## LaGaSi2 in #164
PET-MAD-S 1.6 (machine-learned potential) results
remark: without LO-TO splitting
highest phonon wavenumber at q = 0 (without LO–TO splitting): 342 cm⁻¹

## tantalum dioxide in #136, on the lattice of VO2
DFT-r2SCAN results
remark: without LO-TO splitting
highest phonon wavenumber at q = 0 (without LO–TO splitting): 964 cm⁻¹

## CsMgH2F in #123
r2SCAN+D3(BJ)-ATM results
remark: without LO-TO splitting
highest phonon wavenumber at q = 0 (without LO–TO splitting): 901 cm⁻¹

## Mn2CoSn in #216, +2% biaxial strain in the (111) plane, other dimensions held
DFT-PBEsol results
remark: doubtful; without LO-TO splitting
highest phonon wavenumber at q = 0 (without LO–TO splitting): 236 cm⁻¹

## BaPb3Se4 in #65, on the lattice of BaPb3S4
DFT-r2SCAN results
remark: without LO-TO splitting
highest phonon wavenumber at q = 0 (without LO–TO splitting): 173 cm⁻¹

## FePdNi in #107
EAM (force field) results
remark: without LO-TO splitting
highest phonon wavenumber at q = 0 (without LO–TO splitting): 251 cm⁻¹

## InGaS3 in #36, -1.5% biaxial strain in the (010) plane
HSE06+D3 results
remark: doubtful: the cell isn't fully relaxed; without LO-TO splitting
highest phonon wavenumber at q = 0 (without LO–TO splitting): 407 cm⁻¹

## ZrIrZnIn in F-43m
DFT-r2SCAN results
remark: without LO-TO splitting
highest phonon wavenumber at q = 0 (without LO–TO splitting): 193 cm⁻¹

## FrOsF6 in R-3
HISS results
remark: without LO-TO splitting
highest phonon wavenumber at q = 0 (without LO–TO splitting): 714 cm⁻¹

## epsilon-Cu3Sn in #59, -3.6% biaxial strain in the (010) plane, other dimensions held
MACE-MPA-0 (machine-learned potential) results
remark: without LO-TO splitting
highest phonon wavenumber at q = 0 (without LO–TO splitting): 248 cm⁻¹

## Rb2CuBr3Cl in #38
DFT-r2SCAN results
remark: not the ground state; without LO-TO splitting
highest phonon wavenumber at q = 0 (without LO–TO splitting): 271 cm⁻¹

## wolframite-type scandium tantalate in #13
DFT-r2SCAN results
remark: without LO-TO splitting
highest phonon wavenumber at q = 0 (without LO–TO splitting): 831 cm⁻¹

## CdZn3Se3Te in #25, +2.4% uniaxial strain along [010], other dimensions held
Stillinger-Weber (force field) results
remark: without LO-TO splitting
highest phonon wavenumber at q = 0 (without LO–TO splitting): 310 cm⁻¹

## LiFeBr4 in I-4
DFT-HSE06 results
remark: without LO-TO splitting
highest phonon wavenumber at q = 0 (without LO–TO splitting): 301 cm⁻¹

## rock-salt tantalum monoxide
DFT-HSE06 results
remark: without LO-TO splitting
highest phonon wavenumber at q = 0 (without LO–TO splitting): 239 cm⁻¹

## Ca2SSe in P4/mmm
DFT-PBEsol results
remark: without LO-TO splitting
highest phonon wavenumber at q = 0 (without LO–TO splitting): 224 cm⁻¹

## SrMgO2 in #152, on the lattice of BaMgO2
SevenNet-0 (machine-learned potential) results
remark: without LO-TO splitting
highest phonon wavenumber at q = 0 (without LO–TO splitting): 523 cm⁻¹

## Ba2CuAuO4 in #123, -3% biaxial strain in the (100) plane, other dimensions held
DFT-HSE06 results
remark: without LO-TO splitting
highest phonon wavenumber at q = 0 (without LO–TO splitting): 653 cm⁻¹

## PtAu2 in P-3m1
EAM (force field) results
remark: without LO-TO splitting
highest phonon wavenumber at q = 0 (without LO–TO splitting): 121 cm⁻¹

## Zr2Ir3Cd2 in #166
DFT-PBEsol results
remark: without LO-TO splitting
highest phonon wavenumber at q = 0 (without LO–TO splitting): 203 cm⁻¹

## Y2C3N6 in #12, -3% biaxial strain in the (001) plane
DFT-HSE06 results
remark: without LO-TO splitting
highest phonon wavenumber at q = 0 (without LO–TO splitting): 2150 cm⁻¹

## Fr2ZnF5 in P4/mmm, +1% uniaxial strain along [110]
DFT-r2SCAN results
remark: without LO-TO splitting
highest phonon wavenumber at q = 0 (without LO–TO splitting): 471 cm⁻¹

## CsRbTe in P4/nmm, +3% biaxial strain in the (001) plane, other dimensions held
DFT-r2SCAN results
remark: without LO-TO splitting
highest phonon wavenumber at q = 0 (without LO–TO splitting): 75 cm⁻¹

## ordered Cd0.8Hg0.2S in #82
DFT-PBEsol results
remark: without LO-TO splitting
highest phonon wavenumber at q = 0 (without LO–TO splitting): 289 cm⁻¹

## L12 Pt3Ag in Pm-3m, +2.4% biaxial strain in the (001) plane
vdW-DF3-opt2 results
remark: without LO-TO splitting
highest phonon wavenumber at q = 0 (without LO–TO splitting): 199 cm⁻¹

## NaAgYInI6 in R3, +2% biaxial strain in the (0001) plane, other dimensions held
DFT-r2SCAN results
remark: without LO-TO splitting
highest phonon wavenumber at q = 0 (without LO–TO splitting): 151 cm⁻¹

## MgHgGe2As4 in #82, +2.4% uniaxial strain along [001]
DFT-r2SCAN results
remark: without LO-TO splitting
highest phonon wavenumber at q = 0 (without LO–TO splitting): 294 cm⁻¹

## MgPtO3 in Cmcm
PET-OMat-S+D3(BJ) (machine-learned potential) results
remark: without LO-TO splitting
highest phonon wavenumber at q = 0 (without LO–TO splitting): 688 cm⁻¹

## MgZn4S2Se3 in #160
MACE-MPA-0 (machine-learned potential) results
remark: without LO-TO splitting
highest phonon wavenumber at q = 0 (without LO–TO splitting): 329 cm⁻¹

## Y4AsBiSb2 in Cmmm, -2.4% biaxial strain in the (001) plane
DFT-HSE06 results
remark: without LO-TO splitting
highest phonon wavenumber at q = 0 (without LO–TO splitting): 205 cm⁻¹

## Tl2Ga2S3Te in #156
MACE-MPA-0+D3(BJ) (machine-learned potential) results
remark: without LO-TO splitting
highest phonon wavenumber at q = 0 (without LO–TO splitting): 274 cm⁻¹

## In3Al2P4Sb in #160
DFT-PBEsol results
remark: without LO-TO splitting
highest phonon wavenumber at q = 0 (without LO–TO splitting): 425 cm⁻¹